Simulation summary

| formula | space group | case | method | remark | result |
|---|---|---|---|---|---|
| the gas-phase dissociative electron attachment e⁻ + Rh(CO)(PH3) → Rh(CO)⁻ + PH3 | - | - | ωB97M-V//ωB97X-D3(BJ) | not checked against measurements; unsure, as CCSD(T) disagrees | thermochemical threshold at 0 K 0.47 eV |
| glassy InGaZnO4 | - | Ga atom (bonded to 4 O; 3.42 Å from the defect) at an O vacancy (charge 0; the missing O was bonded to 3 In and 1 Ga; nearest metals Ga at 1.4 Å, In at 1.9 Å, In at 2.2 Å, In at 2.6 Å and Ga at 3.4 Å) | DFT (r2SCAN) | such values missed their lab check; a learned potential made the glass | ⁷¹Ga quadrupolar coupling constant C_Q 16.5 MHz; electric-field-gradient (EFG) asymmetry η 0.62 |
| anatase TiO2 | I41/amd | Mn on Ti's site, in its lowest form at each charge | hybrid DFT (HSE06) | the supercell may bias an open shell's anisotropy; not checked against measurements | lowest eigenvalue of the elastic dipole tensor in charge state -2, with the Fermi level at the VBM (positive for lattice expansion) 6.9 eV; median eigenvalue of P_ij for q = -2 and E_F = E_v (positive = lattice expansion) 13.8 eV; maximum eigenvalue of the elastic dipole tensor P_ij for q = -2 and E_F = E_VBM (positive = expansive) 13.8 eV |
| a-SiOₓ (x = 1.75, Si40O70 model) | - | reaction Si-Si + HF → Si-F + H-Si of one molecule with one Si-Si bond, at one 2.29 Å bond picked for a low transition state, with the attacked Si bonded to 3 O and 1 Si, and the leaving Si to 3 O and 1 Si at angles of 100°, 109° and 120° to the bond, at the transition state | r2SCAN+rVV10 | the glass is a bond-switching model; other bonds change too | Bader charge on the attacked Si atom 3.10 e; q_Bader(leaving Si) 2.96 e; q_Bader(F of the molecule) -0.74 e; atoms-in-molecules (AIM) net charge of the transferred hydrogen -0.49 e |
| F-terminated Si(100)-(2×1) (one F per dimer atom) | - | surface F atom (bonded to Al of the adsorbate; 1.2 Å below the adsorbate-free surface's top heavy atom) beside reacted AlMe2(OiPr) (turned into C5H13AlFO (with F from the slab, on Si)), surface coverage 0.85 nm⁻² | r2SCAN+rVV10 | other products may be lower | d(F–Al_ads) 1.74 Å |
| HfO2 (polar orthorhombic Pca2₁) doped with Y on 12.5% of the cation sublattice and charge-balanced by vacancies on 3.12% of O sites | - | fully relaxed Hf28Y4O62 supercell, one special quasi-random structure | DFT-PBEsol | not checked against measurements | mean high-frequency relative permittivity 4.97 |
| splitting of CCCCC* into CCC* and C2* on the CoSi2(111) surface with silicon as the outermost layer | - | - | harmonic transition-state theory on r2SCAN+rVV10//rev-vdW-DF2 | the same calculation in rev-vdW-DF2 missed its lab check on barriers; the surface itself rearranges | lg(k_fwd/s⁻¹) at 200 °C -3.9; lg(k_fwd/s⁻¹) at 300 °C -0.8; lg(k_fwd/s⁻¹) at 400 °C 1.3; log10 of the backward rate constant in site⁻¹ s⁻¹ at 300 °C and unit coverages 4.1 |
| gas-phase dissociative ionization e⁻ + AlMe(PH3) → Al(PH3)⁺ + CH3 + 2 e⁻ | - | - | r2SCAN-D4//ωB97X-D3(BJ) | not checked against measurements | thermochemical threshold at 0 K 8.16 eV |
| third intermediate in the aqueous cleavage of the Si-O bond of Si(NH2)2(OH)-OSiH3 (a cluster model of silicon oxynitride) by H3PO4 | - | 3 further explicit waters, etchant at 1 mol/L, associative path; at this point: adduct | ωB97M-V/SMD//B3LYP-D4 | - | Wiberg index of the scissile Si–O bond to the leaving group 0.61; central Si atomic charge (IAO) 1.79 e; leaving-oxygen IAO charge -1.03 e |
| solution-phase Si-Si bond oxidation of SiF3-SiH3 (Si cluster model, oxidizer: H2O2, solvent: water) | - | 1 M etchant, +3 explicit H2O, multi-step oxidation | r2SCAN-D4/SMD//B3LYP-D4 | this method missed its lab check | ΔG of the reactant complex vs. separated reactants (25 °C) 23.6 kJ mol⁻¹; Gibbs free energy of the first transition state (Si-O bond formation) relative to the separated reactants at 25 °C 27.5 kJ mol⁻¹; Gibbs free energy of the first intermediate (adduct) relative to the separated reactants at 25 °C 22.7 kJ mol⁻¹; ΔG(IM2) relative to isolated reactants (adduct, T = 25 °C) 14.7 kJ mol⁻¹; Gibbs energy of the third transition state relative to the separated reactants (Si-O forms, Si-Si breaks, O-O breaks and H transfer, 25 °C) 11.2 kJ/mol; G(product complex) − G(separated reactants) at 25 °C -525.3 kJ mol⁻¹ |
| alpha-quartz SiO2 | P3221 | P on Si's site next to P on Si's site, charge +1, spin 1/2, about C1 symmetry, nucleus: P with 4 O at 1.56 to 1.93 Å, part of the defect and with the most spin | hybrid DFT (HSE06) | this charge is never the stable one; the isotropic part lacks core polarization | isotropic ³¹P hyperfine coupling constant 3665 MHz; ³¹P anisotropic hyperfine coupling constant b (A∥ = a + 2b) 157 MHz |
| 2H-WSe2 | P6_3/mmc, #194 | Ru_W defect | r2SCAN+rVV10 with HSE06 band edges | less sure for a partly filled d or f shell; a charge may not be stable | transition level ε(2+/+) measured from the VBM 0.13 eV; transition level ε(2+/+) measured down from the CBM 1.37 eV |
| Si-O bond breaking by H2O, with assistance from HF, in the water-solvated Si(OH)F2-OSiH3 cluster model of SiO2 | - | 3 additional explicit water molecules, 1 M etchant, associative mechanism | ωB97M-V/C-PCM//B3LYP-D4 | this method missed its lab check | ΔG of the reactant complex vs. separated reactants (25 °C) 24.3 kJ mol⁻¹; Gibbs free energy of the first transition state (Si-O bond formation) relative to the separated reactants at 25 °C 45.5 kJ mol⁻¹; Gibbs free energy of the first intermediate (adduct) relative to the separated reactants at 25 °C 34.5 kJ mol⁻¹; Gibbs energy ΔG at 25 °C of transition state 2 (3 hydrogen transfers) referenced to infinitely separated reactants 62.3 kJ mol⁻¹; ΔG(IM2) relative to isolated reactants (adduct, T = 25 °C) 52.9 kJ mol⁻¹; Gibbs free energy of TS3 (H transfer) relative to the separated reactants at 25 °C 60.8 kJ mol⁻¹ |
| cubic GaAs | F-43m, #216 | C_As at the As core of the 30° Shockley partial dislocation, Burgers vector 1/6⟨112⟩, line along ⟨110⟩, glide plane (111), core structure: glide set, with its core atoms paired along the line, one defect per 16.0 Å of line | DFT (r2SCAN) | - | shortest interatomic distance to C at the core in charge state -1 2 Å; Löwdin Q(C), core site, charge state -1 -0.77 e; distance of the lowest-energy site from the dislocation core centre, charge state -1 4.4 Å; percentage excess in Voronoi volume, in the pristine core, at its preferred site in charge state -1 -4.8 % |
| initially bare Ge(100), with buckled dimers (p(2×2)), after adsorbing 6.3 Cl per nm² | - | 1.28 nm² cell | RPBE//r2SCAN+rVV10 | r2SCAN+rVV10 missed its lab check on level shifts | change in vacuum level on surface modification, aligned to the potential in the slab interior 1.42 eV |
| gas-phase reaction Ni(CO)3(PH3) → Ni(CO)3 + PH3 | - | - | CCSD(T)//PBE0-D3(BJ) | the program warned about an electronic state | ΔH_diss(298 K) of the bond 105.7 kJ mol⁻¹ |
| amorphous In-Ga-Zn oxide (In:Ga:Zn = 1:3:6) | - | Ga atom (with a share of the trapped electrons; neighbours O at 1.84, 1.87 and 1.93 Å; nearest metal Ga at 2.37 Å; 5.21 Å from the defect) at an O vacancy holding one H (charge -1; as H on metal; the missing O was bonded to 1 Ga and 3 Zn; nearest metals Ga at 1.8 Å, Zn at 1.9 Å, Zn at 2.2 Å, Zn at 2.6 Å and Zn at 3.3 Å) | DFT (r2SCAN) | such values missed their lab check; a learned potential made the glass; metals trap two of the electrons, and in HSE06 such forms are almost never as stable as charge +1; the sign means little, as η is near 1 | ⁷¹Ga quadrupolar coupling constant C_Q 17.3 MHz; electric-field-gradient (EFG) asymmetry η 0.92 |
| AlN | - | Si_Al defect, M_tot = 1 μ_B at q = 0, M_tot = 0 μ_B at q = -1 | DFT (r2SCAN) | one charge is never the lowest (negative U); such energies were too low in their lab check | vertical absorption energy for exciting an electron from the defect at charge -1 to the conduction band 1.86 eV; vertical luminescence energy for valence-band hole capture, initial defect charge -1 3.04 eV |
| gas-phase dissociative ionization e⁻ + AcOEt → OAc⁺ (rearranged) + C2H5 + 2 e⁻ | - | parent molecule: ethyl acetate | B2GP-PLYP-D3(BJ)//ωB97X-D3(BJ) | this method's mean absolute error is over its lab check's limit | thermochemical threshold at 0 K 11.29 eV |
| Rb–Sb pair (neutral atoms, isolated) | - | lowest-energy state found, zero impact parameter, as a function of c.m. collision energy | scalar-relativistic Hartree-Fock | not checked against measurements | closest-approach distance at 1 eV 2.714 Å; closest-approach distance at 3 eV 2.403 Å; closest-approach distance at 10 eV 1.937 Å; closest-approach distance at 30 eV 1.584 Å; closest-approach distance at 100 eV 1.235 Å; closest-approach distance at 300 eV 0.947 Å |
| the aqueous conversion of [Fe(NO3)(OH)(H2O)4]⁺ (octahedral, sextet, ligand bound by 1 O) to [Fe(NO3)(OH)(H2O)3]⁺ (octahedral, sextet, ligand bound by 2 O) | - | balanced by liquid water; ligand, in any protonation state: nitrate | ωB97M-V/SMD//B3LYP-D4 with no outer waters | not checked against measurements; a structure keeps a stray imaginary mode | ΔG°(25 °C) -1.0 kJ mol⁻¹ |
| homogeneous gas reaction in which MoF6 and BCl3 swap ligands to yield MoClF5 and BCl2F | - | - | ωB97X-D3(BJ) | - | ΔS of reaction at 1 bar and 298 K 23.1 J/(mol K); zero-point energy correction to the reaction enthalpy 1.0 kJ mol⁻¹ |
| the reaction Ti(CH3CH(CH2)CH3)Cl3* → Ti(CH3C(CH2)CH3)Cl3* + H* on Al-terminated Al3Ti(110) | - | - | harmonic transition-state theory on RPBE//rev-vdW-DF2 | further bonds break past the saddle | lg(k_fwd/s⁻¹) at 200 °C 6.3; lg(k_fwd/s⁻¹) at 300 °C 7.4; lg(k_fwd/s⁻¹) at 400 °C 8.3; log10 of the backward rate constant in site⁻¹ s⁻¹ at 300 °C and unit coverages 12.9 |
| NiCl2(10-14) surface | - | reaction Ni* + Cl* + H2(g) → NiH* + HCl(g) at a top Ni atom (originally bonded to 5 Cl), 1.44 nm² surface cell | rev-vdW-DF2//r2SCAN+rVV10 | not checked against measurements; a state may be metastable | reaction energy ΔE for taking up the ligand 1.47 eV |